Computed values

r²SCAN run on Co2Pd9Pt [P4/mmm] finished: cobalt site moment = 2.32 Bohr magnetons, platinum site moment = 0.22 Bohr magnetons
r²SCAN run on Ga2CuGeO6 [P1] finished: copper site moment = 0.69 Bohr magnetons
r2SCAN+U+rVV10 run on sodium silver manganese iodide NaAgMnI4 [I-4] finished: manganese site moment = 4.52 Bohr magnetons
r²SCAN run on Pu3PN3 [R-3] finished: plutonium site moment = 3.68 Bohr magnetons, phosphorus site moment = -0.26 Bohr magnetons, nitrogen site moment = -0.27 Bohr magnetons
r²SCAN run on intermetallic ZrCoPt2 [I4/mmm] finished: zirconium site moment = -0.14 Bohr magnetons, cobalt site moment = 1.90 Bohr magnetons, platinum site moment = 0.12 Bohr magnetons
r2SCAN+rVV10 run on PaSe2S [P21/m] finished: protactinium site moment = 0.25 Bohr magnetons
r²SCAN run on intermetallic Fe5Rh [Cmmm] finished: rhodium site moment = 0.93 Bohr magnetons
r²SCAN run on Y2Co3Ge [R-3m] finished: yttrium site moment = -0.23 Bohr magnetons, cobalt site moment = 1.70 Bohr magnetons, germanium site moment = -0.03 Bohr magnetons
r2SCAN+rVV10 run on cesium vanadium selenide Cs2VSe3 [Cmcm] finished: vanadium site moment = 1.12 Bohr magnetons
r2SCAN+U+rVV10 run on Tl2WOF5 [I4mm] finished: tungsten site moment = 0.37 Bohr magnetons, oxygen site moment = -0.06 Bohr magnetons
r²SCAN run on Ra2CmTaO6 [Fm-3m] finished: Cm local moment mCm = 6.35 Bohr magnetons
r²SCAN run on EuRuTeO6 [P-31c] finished: europium site moment = 6.34 Bohr magnetons, ruthenium site moment = -0.90 Bohr magnetons
r²SCAN run on manganese titanium sulfide MnTi3S6 [P-31c] finished: manganese site moment = 4.07 Bohr magnetons, sulfur site moment = 0.03 Bohr magnetons
r2SCAN+U run on Ce2SF4 [R-3m] finished: cerium site moment = 0.95 Bohr magnetons
r2SCAN+rVV10 run on rubidium beryllium plutonium selenide RbBePuSe3 [P21/m] finished: plutonium site moment = 4.81 Bohr magnetons
r²SCAN run on iron platinum oxide FePt3O8 [P63mc] finished: iron site moment = 3.70 Bohr magnetons, platinum site moment = -0.07 Bohr magnetons